{"formula": "Nb5V4O12", "sg": "No. 31", "xc": "r²SCAN+U", "maximum magnetic moment on an individual atom [μB]": 2.20, "magnetic polarization J [T]": 0.00, "min(E_non-FM) − EFM [meV per magnetic atom]": -95}
{"formula": "Rb6Cr7Te10", "sg": "Amm2", "xc": "DFT-r2SCAN", "maximum magnetic moment on an individual atom [μB]": 3.65, "magnetic polarization J [T]": 0.00, "min(E_non-FM) − EFM [meV per magnetic atom]": -54}
{"formula": "Sr8Zr2Ta19Fe19Co2Sb21S8", "sg": "No. 156", "xc": "DFT-r2SCAN", "remark": "the magnetic order is undecided", "maximum magnetic moment on an individual atom [μB]": 0.40, "magnetic polarization J [T]": 0.00, "unsigned degree of spin polarisation at EF [%]": 27, "min(E_non-FM) − EFM [meV per magnetic atom]": 1}
{"formula": "TaB2", "sg": "No. 194", "xc": "DFT-r2SCAN", "remark": "the magnetic order is undecided", "maximum magnetic moment on an individual atom [μB]": 0.20, "magnetic polarization J [T]": 0.25, "unsigned degree of spin polarisation at EF [%]": 60}
{"formula": "NaTiO2", "sg": "No. 194", "xc": "DFT-r2SCAN", "remark": "the magnetic order is undecided", "maximum magnetic moment on an individual atom [μB]": 0.67, "magnetic polarization J [T]": 0.00, "unsigned degree of spin polarisation at EF [%]": 0.00, "min(E_non-FM) − EFM [meV per magnetic atom]": -2}
{"formula": "Cr3GeB4", "sg": "No. 187", "xc": "DFT-r2SCAN", "maximum magnetic moment on an individual atom [μB]": 1.83, "magnetic polarization J [T]": 0.00, "unsigned degree of spin polarisation at EF [%]": 0.00}
{"formula": "ScTiS3", "sg": "No. 148", "xc": "DFT-r2SCAN", "remark": "the magnetic order is undecided", "maximum magnetic moment on an individual atom [μB]": 0.56, "magnetic polarization J [T]": 0.00}
{"formula": "Zr7Ti2O9", "sg": "No. 189", "xc": "r²SCAN+U", "maximum magnetic moment on an individual atom [μB]": 0.83, "magnetic polarization J [T]": 0.00, "unsigned degree of spin polarisation at EF [%]": 0.00, "min(E_non-FM) − EFM [meV per magnetic atom]": -99}
{"formula": "BaRu2O8", "sg": "No. 12", "xc": "DFT-r2SCAN", "remark": "the magnetic order is undecided", "maximum magnetic moment on an individual atom [μB]": 0.39, "magnetic polarization J [T]": 0.13, "unsigned degree of spin polarisation at EF [%]": 100, "min(E_non-FM) − EFM [meV per magnetic atom]": 4}
{"formula": "Ti3Te", "sg": "No. 223", "xc": "r²SCAN+rVV10", "remark": "the magnetic order is undecided", "maximum magnetic moment on an individual atom [μB]": 0.32, "magnetic polarization J [T]": 0.23, "unsigned degree of spin polarisation at EF [%]": 26, "min(E_non-FM) − EFM [meV per magnetic atom]": 1.2}
{"formula": "TiTa2O6", "sg": "No. 136", "xc": "DFT-r2SCAN", "maximum magnetic moment on an individual atom [μB]": 0.90, "magnetic polarization J [T]": 0.00, "min(E_non-FM) − EFM [meV per magnetic atom]": -33}
{"formula": "BaIrF6", "sg": "No. 148", "xc": "DFT-r2SCAN", "remark": "the magnetic order is undecided", "maximum magnetic moment on an individual atom [μB]": 0.51, "magnetic polarization J [T]": 0.10, "min(E_non-FM) − EFM [meV per magnetic atom]": 0.0}